Calculated properties

a-HfO2 (6.7 OH/nm²), reaction OH* + EtOH → OEt* + H2O (EtOH = ethanol), cell footprint 1.19 nm²
functional: r2SCAN+rVV10
remark: one patch of a glass that a learned potential made
dTS(H–O) of the bond formed in the reaction: 1.24 Å
dTS(Hf–O) of the bond formed in the reaction: 2.22 Å
dTS(O–H) of the bond cleaved in the reaction: 1.18 Å
dTS(Hf–O) of the bond cleaved in the reaction: 2.32 Å
lower bound on the magnitude of the imaginary vibrational frequency at the transition state: 588 1/cm
zero-point vibrational energy (ZPVE) correction to the transition-state energy vs separated reactants: -0.06 eV

a-SiO2 in the dried state (surface concentration of free OH: 1.4/nm²) with Si sites that are strained and exposed, reaction GeH4 → GeH3* + H* (with the H going to the surface's O, opening one of the surface's Si-O bonds), cell footprint 1.45 nm²
functional: r2SCAN+rVV10
remark: one patch of a glass that a learned potential made; the slab has a lower form
dTS(H–O) of the bond formed in the reaction: 1.32 Å
dTS(Ge–Si) of the bond formed in the reaction: 2.64 Å
dTS(Ge–H) of the bond cleaved in the reaction: 1.81 Å
dTS(O–Si) of the bond cleaved in the reaction: 1.94 Å
lower bound on the magnitude of the imaginary vibrational frequency at the transition state: 1084 1/cm